When the H–Sr complex (H_i–Sr_Hf) in ferroelectric orthorhombic hafnia (charge -3, C1 symmetry, local vibrational mode: the 3rd highest of 3) is calculated with RPBE at r2SCAN's lattice, the harmonic wavenumber is 1108 cm-1.
When the band of the rock of CH3 bonded to C (the 4th highest in wavenumber of 5 such; one mode per cell) at the reacting site after the step O-SiMe3* + [AlMe2(OiPr)]2 → O-Al2Me3(OiPr)2* + SiMe4 (earlier: SiMe3(NMe2) binds at O-H and loses NMe2 as HNMe2) on (101) surface of α-cristobalite SiO2 with 4.9 Q³ silanols/nm² (cell covering 1.6 square nanometres) is calculated with rev-vdW-DF2 (remark: such values missed their lab check in r2SCAN+rVV10; the product may have lower forms), the harmonic wavenumber is 496 cm-1.
We ran rev-vdW-DF2 on the band of the W-C stretch of C bonded to O and W (mixed with the skeletal bend at C bonded to O and Ru; 2 modes per cell) at the reacting site after the step W(CO)5* → W(CO)4* + CO* (earlier: W(CO)6 dissociates at its bond to CO) on adsorbate-free Ru(0001) (cell covering 1.0 square nanometres) (remark: such values missed their lab check in r2SCAN+rVV10; the product may have lower forms) and found that its harmonic wavenumber (intensity-weighted mean) is 418 cm-1.
We ran rev-vdW-DF2 on the band of the Al-O stretch of OH bonded to two Al (one mode per cell) at the reacting site after the step O-H* + RuCp2 → O-Ru(C5H5)* + CpH on hydroxylated α-Al2O3(0001) slab bearing 15.3 bridging OH per square nanometer of surface (cell covering 1.4 square nanometres) (remark: such values missed their lab check in r2SCAN+rVV10; the product may have lower forms; less sure, as it couples to atoms that were held) and found that its harmonic wavenumber is 616 cm-1.
We ran DFT (PBEsol) on the band of the wag of NH2 bonded to Si (mixed with the motion of the slab's own bonds; 6 modes per cell) at the reacting site before the step N-H* + HfCl4 → N-HfCl3* + HCl on (10-10) face of beta-Si3N4 carrying 4.5 NH2 sites and 4.5 NH sites per nm² (cell covering 1.3 square nanometres) (remark: such values missed their lab check in r2SCAN+rVV10; less sure, as it couples to atoms that were held) and found that its harmonic wavenumber (intensity-weighted mean) is 714 cm-1.
We ran r2SCAN+rVV10 on the band of the symmetric N-C stretch of CH3 bonded to N (3 modes per cell) at the reacting site after the step N-H* + Hf(NMe2)4 → N-Hf(NMe2)3* + HNMe2 on AlN(10-10), with one NH2 on each top Al and one H on each top N (0.9 nm² cell) (remark: noisy force constants; the product may have lower forms) and found that its harmonic wavenumber (intensity-weighted mean) is 968 cm-1 and its harmonic wavenumber with D in place of H is 833 cm-1.
When the band of the Si-Cl stretch of Cl bonded to Si (mixed with the symmetric Mo-Si stretch of Si bonded to Cl and three Mo; one mode per cell) at the reacting site before the step SiH2Cl* → SiH2* + Cl* (earlier: SiH2Cl2 dissociates at its bond to Cl) on adsorbate-free Mo(110) (cell covering 1.1 square nanometres) is calculated with r2SCAN+rVV10 (remark: such values missed their lab check in r2SCAN+rVV10), the harmonic wavenumber is 585 cm-1 and the harmonic wavenumber with D in place of H is 583 cm-1.
We ran DFT (PBEsol) on the band of the skeletal bend at Ni bonded to three C and three Rh (mixed with the skeletal bend at C bonded to Ni and O; Rh-C stretch of C bonded to Ni, O and Rh; one mode per cell) at the reacting site after the step Ni(CO)4 → Ni(CO)3* + CO* on adsorbate-free Rh(111) (cell covering 1.0 square nanometres) (remark: such values missed their lab check in r2SCAN+rVV10; the product may have lower forms) and found that its harmonic wavenumber is 484 cm-1.
When the band of the O-Si stretch of Si bonded to three C and O (one mode per cell) at the reacting site after the step SiMe3(NMe2) → SiMe3* + NMe2* on bare MgO(100) (cell covering 1.4 square nanometres) is calculated with rev-vdW-DF2 (remark: such values missed their lab check in r2SCAN+rVV10; the product may have lower forms), the harmonic wavenumber is 708 cm-1.
We ran r2SCAN+rVV10 on the band of the bend of OH bonded to Ga (the lower in wavenumber of 2 such; one mode per cell) at the reacting site after the step O-H* + O-AlMe2* → (O)2AlMe* + CH4 (earlier: AlMe3 monomer binds at O-H and loses Me as CH4) on amorphous InGaZnO4 with 6.9 OH/nm² (cell covering 1.2 square nanometres) (remark: such values missed their lab check in r2SCAN+rVV10; one small patch, and a learned potential made the glass; noisy force constants; the product may have lower forms) and found that its harmonic wavenumber is 820 cm-1 and its harmonic wavenumber with D in place of H is 591 cm-1.
When the F–Ge complex (F_i–Ge_Ga) in GaN (gallium(III) nitride) (charge 0, Cs symmetry, local vibrational mode: the highest of 8 found about its light atoms, mostly of atoms other than the defect's F) is calculated with HSE06 at r2SCAN's lattice (remark: further local modes may be missing), the harmonic wavenumber is 811 cm-1.
We ran PBEsol at r2SCAN's lattice on the H–N complex (H_i–N_O) in rutile stannic oxide (charge 0, Cs symmetry, local vibrational mode: the 2nd highest of 4, a bend or wag of H across its bond to N) and found that its harmonic wavenumber is 1183 cm-1.
We ran PBEsol at r2SCAN's lattice on the vacancy–Mg complex (VC–MgSi) in 4H-silicon carbide (P63mc) (4H polytype, charge -2, Cs symmetry, local vibrational mode: the highest of 3, mostly of atoms other than the defect's Mg, in a phonon gap) (remark: its lab check passed, but had no case like this) and found that its harmonic wavenumber is 686 cm-1.
When the band of the bend of OH bonded to Ga (the higher in wavenumber of 2 such; one mode per cell) at the reacting site after the step O-H* + SiMe3(NMe2) → O-SiMe3* + HNMe2 on GaAs(110), with one OH on each top Ga and one H on each top As (1.4 nm² cell) is calculated with rev-vdW-DF2 (remark: the product may have lower forms), the harmonic wavenumber is 895 cm-1.
When the band of the C-C stretch of CH3 bonded to C (2 modes per cell) at the reacting site after the step ZnEt* → Zn* + Et* (earlier: ZnEt2 dissociates at its bond to Et) on adsorbate-free Ir(111) (cell covering 1.0 square nanometres) is calculated with rev-vdW-DF2 (remark: such values missed their lab check in r2SCAN+rVV10; the product may have lower forms), the harmonic wavenumber (intensity-weighted mean) is 1000 cm-1.
We ran RPBE at r2SCAN's lattice on the Zr–Si complex (ZrLa–SiLa) in A-lanthana (charge +2, C1 but nearly Cs symmetry, local vibrational mode: the 2nd highest of 4 found about its light atoms) (remark: its lab check passed, but had no case like this) and found that its harmonic wavenumber is 805 cm-1.
When the band of the rock of CH3 bonded to Si (mixed with the antisymmetric Si-C stretch of CH3 bonded to Si; the 2nd highest in wavenumber of 3 such; one mode per cell) at the reacting site after the step SiMe3Cl → SiMe3* + Cl* on pristine Si(100) in the p(2×2) asymmetric-dimer structure (cell covering 1.2 square nanometres) is calculated with r2SCAN+rVV10 (remark: the product may have lower forms), the harmonic wavenumber is 738 cm-1.